First-principles data

Formula & Space group & System & Method & Relative volume change at 21% shear strain [%] & Relative volume change at 24.5% shear strain [%] & Relative volume change at 28% shear strain [%] & Relative volume change at 28.9% shear strain [%] \\
\hline
Si3N4 (silicon nitride) & P63/m & β-Si3N4 type, pure shear stress on the (0001) plane in the [-12-10] direction & r²SCAN & -1.7 & -2.3 & -3.0 & -3.3 \\